Calculated properties

crystal	space group	system	method	DOS within ~0.4 eV of E_F [states/eV per atom]
IrO2	P42/mnm	Pt substituting for Ir, 1 in 8	r2SCAN	0.451